Calculated properties

AgCuInGaTe4 (I-4), interstitial chlorine atom (Cl_i); the study of a defect (r2SCAN+rVV10, against HSE06's band edges); defect formation energy (DFE) with EF at the center of the band gap, under defect-favoring growth conditions 2.01 eV; midgap interstitial formation energy E_form relative to the elemental phase 0.46 eV
MgCd2ZnO4 (Imma); r2SCAN+rVV10; formation enthalpy -1.76 eV/atom
Ba3Ta4O12 (Im-3m); r2SCAN, harmonic; lowest optical phonon frequency ω_opt(Γ) in r2SCAN (< 0 if imaginary) 90 cm^-1; maximum Γ-point phonon frequency ω_max (r²SCAN, no non-analytic term correction) 733 cm^-1; DFT (r2SCAN) frequency of the lowest-lying period-doubling lattice mode (imaginary taken as negative) 79 cm^-1; largest-magnitude imaginary frequency in the r2SCAN phonon spectrum (shown as negative, 0 if none) 0 cm^-1; highest lattice vibrational frequency from the r2SCAN meta-GGA 803 cm^-1; r²SCAN mean phonon frequency 320 cm^-1
Ru2B3 (P63/mmc), (10-12) surface; LDA; E_vac − EF 5.22 eV
Hf2AlN MAX phase (P63/mmc); LDA; bulk modulus B 173 GPa
LaGaBiSb (C2221); r2SCAN+rVV10; ρ 7.83 g/cm^3; formation energy with respect to competing phases 14 meV per atom; cohesive energy Ec 3.92 eV/atom; Fermi-level density of states 0.17 per eV per atom
Cu2CdSnSe2S2 (C2); HSE06; calculated min. direct gap 0.95 eV; ρ 5.21 g/cm^3; formation energy with respect to competing phases 3 meV per atom
YBi3S6 (P21/m); r2SCAN+rVV10; bulk modulus B 48 GPa
kesterite-type Ag2ZnGeSe4; r²SCAN; bulk modulus B 56 GPa
LuHfIr2 (P4/mmm); r²SCAN; ρ 16.96 g/cm^3; formation energy with respect to competing phases 12 meV per atom; cohesive energy Ec 7.26 eV/atom; Fermi-level density of states 0.43 per eV per atom
LiTaO2(0001) (P63/mmc); r²SCAN; χ (semilocal DFT) -1.00 eV; ionisation energy I at the semilocal level 1.15 eV
Cr2Ta2O11 (R-3m); r2SCAN+U+rVV10, harmonic; lowest q = 0 optical phonon wavenumber at the r2SCAN+U level (negative for an unstable mode) -29 cm^-1; highest zone-centre mode frequency from r²SCAN+U, neglecting LO–TO splitting 1091 cm^-1; lowest phonon frequency at cell-doubling wave vectors (r2SCAN+U, negative if imaginary) -55 cm^-1; lowest phonon frequency ω_min in r2SCAN+U (negative if imaginary, otherwise set to 0) -55 cm^-1; highest lattice vibrational frequency from r2SCAN with a Hubbard U correction 1102 cm^-1
La3Cu4 (Immm); r²SCAN; rms Fermi velocity 3.60 10⁵ m/s; plasma frequency along the a axis 3.01 eV; plasma energy along the b direction 2.71 eV; plasma energy along the c direction 3.83 eV
fcc Pb; PBEsol; mean energy for a set of vacant lattice sites 0.55 eV
K3BP2 (C2/c); HSE06; calculated band-gap energy 2.41 eV
MgGa2GeN4 (I-42m), interstitial Fe; the study of a defect (r2SCAN, against HSE06's band edges); defect formation energy (DFE) with EF at the center of the band gap, under defect-favoring growth conditions 4.67 eV; midgap interstitial formation energy E_form relative to the elemental phase 4.58 eV